Simulation summary

formula & system & theory & remark & result \\
\hline
Mo(110)-(2×1)-O (0.5 ML, threefold hollow sites) & reaction [C4H9S]* + Hf(NMe2)4 → NMe2* + [C4H9S]Hf(NMe2)3 (Hf(NMe2)4 = tetrakis(dimethylamido)hafnium) at a full inhibitor layer of butanethiol (bound by BuSH → C4H9S* + ½ H2; 5.0 per nm²), less one molecule per cell,, 1.82 nm² supercell & r²SCAN+rVV10 & not checked against measurements; the reference layer relaxed to a lower form & reaction energy from the separated reactants to the adsorbed products 1.01 eV \\
pristine Co(0001) & reaction C2H3O2* + H2 → AcOH + H* at a full inhibitor layer of acetic acid (bound by AcOH → C2H3O2* + ½ H2; 6.8 per nm²), in-plane cell area 1.47 nm², pressure of the gas 10 Pa & transition-state theory on optB88-vdW//r²SCAN+rVV10 & r2SCAN+rVV10 missed its lab check on layers' densities and losses & decadic logarithm of the reverse reaction rate constant, k in s⁻¹, at 250 °C 9.4; log10 γ (γ = reaction probability per collision) at 250 °C -6.0 \\
amorphous Ta2O5 with 4.7 OH per nm², carrying the product of O-H* + RuCp2 → O-Ru(C5H5)* + CpH & H2 adsorbed, 1.27 nm² cell, gas at 10 Pa & transition-state theory on HSE06-D3(BJ)//r²SCAN+rVV10 & not checked against measurements; a bond of the adsorbed molecule is much longer than in the gas; one patch of a glass that a learned potential made; the reference surface relaxed to a lower form; the slab has a lower form & common logarithm of the fraction of sites occupied by the intact molecule at equilibrium at 250 °C, disregarding reactions -6.1 \\
pristine TiN(100) & reaction [C5H7O2]* + RuCpEt(CO)2 → [C5H7O2]Ru(C5H5)Et(CO)* + CO (RuCpEt(CO)2 = dicarbonyl(cyclopentadienyl)(ethyl)ruthenium) at a full inhibitor layer of acetylacetone (enol) (bound by Hacac → C5H7O2* + ½ H2; 3.4 per nm²), less one molecule per cell,, in-plane cell area 1.78 nm², pressure of the gas 10 Pa & transition-state theory on optB88-vdW//r²SCAN+rVV10 & not checked against measurements; from a constrained structure, not a true saddle; its electronic state is in doubt; other bonds change too; with estimated vibrations & log10 of the forward rate constant from the adsorbed state (s⁻¹) at 250 °C -17.6 \\
amorphous Al2O3 with 7.2 OH per nm² & reaction MoCl5 → MoCl4* + Cl* at a full inhibitor layer of (dimethylamino)dimethyl(3,3,3-trifluoropropyl)silane (bound by SiMe2(C2H4CF3)(NMe2) + H* → SiC5H10F3* + C2H7N; 1.8 per nm²), 1.11 nm² cell, gas at 10 Pa & transition-state theory on r²SCAN+rVV10 & not checked against measurements; a product has no bond to the surface, and might desorb; a surface atom is drawn up, over an unknown barrier; an unconfirmed saddle; one patch of a glass that a learned potential made; other bonds change too; the product can fall back, so it assumes a further step that takes 1 s; the slab has a lower form; with estimated vibrations & log10(r_net / s⁻¹) per site at 250 °C, competing reactions neglected -2.7; log10(r_net / s⁻¹) per site at 400 °C, competing reactions neglected -3.0; log10(r_net / s⁻¹) per site at 550 °C, competing reactions neglected -4.8 \\
amorphous Si3N4 with 4.3 NH2 and 4.3 NH per nm² & reaction N-H* + HfCl4 → N-HfCl3* + HCl at a full inhibitor layer of phenol (bound by phenol → C6H5O* + H*; 1.7 per nm²), 1.16 nm² cell, gas at 10 Pa & transition-state theory on r²SCAN+rVV10 & not checked against measurements; its edge-sharing tetrahedra may be unusually reactive; one patch of a glass that a learned potential made; the slab has a lower form; with estimated vibrations & Arrhenius activation energy referenced to the adsorbed state at 250 °C 0.64 eV; log10 of the attempt frequency for reaction from the adsorbed state in s⁻¹ at 250 °C 13.1; log10 of the forward rate constant from the adsorbed state (s⁻¹) at 250 °C 7.0; decadic logarithm of the reverse reaction rate constant, k in s⁻¹, at 250 °C 5.7; Arrhenius-form activation energy for release of the gaseous product from the surface at 250 °C 1.03 eV; log10 of the pre-exponential factor for product desorption in s⁻¹ at 250 °C 15.8 \\
amorphous WO3 with 4.1 × 10¹⁴ OH/cm² (model of W native oxide) & reaction [C4H9O3P]H* + HfCl4 → [C4H9O3P]HfCl3* + HCl at a full inhibitor layer of butylphosphonic acid (bound by BuPO3H2 + OH* → PC4H10O3* + H2O; 1.4 per nm²), 1.46 nm² supercell & HSE06-D3(BJ)//r²SCAN+rVV10 & not checked against measurements; an unconfirmed saddle; one patch of a glass that a learned potential made & ETS relative to the separated reactants -0.76 eV; activation barrier from the adsorbed state 0.52 eV \\
native-oxide model for ruthenium consisting of a disordered RuO2 layer on Ru(0001) with 3.8 OH per square nanometre & bis(ethylcyclopentadienyl)ruthenium adsorbed, 1.57 nm² supercell & transition-state theory on rev-vdW-DF2//r²SCAN+rVV10 & not checked against measurements; its electronic state is in doubt; one patch of a glass that a learned potential made & Arrhenius Ea for molecular desorption at 250 °C 0.92 eV; log10 k_des (k_des in s⁻¹) for desorption of the intact molecule at 150 °C 6.4; log10 k_des (k_des in s⁻¹) for desorption of the intact molecule at 250 °C 8.5; log10 k_des (k_des in s⁻¹) for desorption of the intact molecule at 350 °C 9.9; log10 k_des (k_des in s⁻¹) for desorption of the intact molecule at 450 °C 10.9 \\
bare Ru(10-10) & reaction MoF6 → MoF5* + F*, 0.92 nm² cell & rev-vdW-DF2//r²SCAN+rVV10 & not checked against measurements; its electronic state is in doubt; r2SCAN+rVV10's magnetism here may be an artefact & annealed-surface reaction energy, separated reactants to adsorbed products -3.20 eV \\
hydrogen-passivated Si0.5Ge0.5(100)-(2×1) surface with a single H on every dimer atom & reaction Ge-H* + Ru(dmbd)(CO)3 → Ge-Ru(CO)3(dmbd·H)* (Ru(dmbd)(CO)3 = tricarbonyl(2,3-dimethylbutadiene)ruthenium), 1.22 nm² supercell & ωB97M-V//r²SCAN+rVV10 & r2SCAN+rVV10 missed its lab check on barriers; one random arrangement of the alloy; the saddle may be that of another motion & activation barrier from the adsorbed state 1.54 eV; ETS relative to the separated reactants 0.85 eV \\
(-111) facet of monoclinic HfO2 bearing 2.3 terminal and 2.3 bridging hydroxyl (OH) groups per square nanometer & reaction O-H* + MoO2Cl2 → O-MoO2Cl* + HCl at a full inhibitor layer of (dimethylamino)trimethylsilane (bound by SiMe3(NMe2) + H* → SiC3H9* + C2H7N; 3.1 per nm²), 1.31 nm² supercell & r²SCAN+rVV10 & not checked against measurements & net reaction energy with reactants and products at infinite separation 1.34 eV \\
hydroxylated monoclinic ZrO2(-111) with 4.5 bridging OH nm⁻² & reaction Zr(NMe2)4 → Zr(NMe2)3* + NMe2* (Zr(NMe2)4 = tetrakis(dimethylamido)zirconium) at a full inhibitor layer of acetylacetone (enol) (bound by Hacac + OH* → C5H7O2* + H2O; 3.0 per nm²), in-plane cell area 1.33 nm², pressure of the gas 10 Pa & transition-state theory on r²SCAN+rVV10 & not checked against measurements; from a constrained structure, not a true saddle; the final products' energy is unknown; with estimated vibrations & log10(r_net / s⁻¹) per site at 150 °C, competing reactions neglected -44.7; log10(r_net / s⁻¹) per site at 250 °C, competing reactions neglected -37.8; log10(r_net / s⁻¹) per site at 350 °C, competing reactions neglected -33.0 \\